Computed values

r²SCAN predicts that a Si dangling bond (backed by three Si, a centre of the Pb family) with added F near the interface of structural model 3 of the Si(001)/SiO$_2$ interface (0.9 Å into the Si from interface 1) (remark: one site in one model; the site was built around H, so may be tight; a lower structure may be missing; not checked against measurements) has a binding energy referenced to interstitial fluorine 8.1 Å inside the silicon (positive when bound, Fermi level at the silicon valence band edge) of 2.46 eV, a fluorine binding energy relative to its interstitial position 8.1 Å into the silicon (Fermi energy at the centre of the Si band gap, positive if favourable) of 2.84 eV and an energy cost of moving the bound F to an interstitial site 8.1 Å into the Si when the Fermi level lies at the Si conduction band minimum (CBM) of 2.85 eV.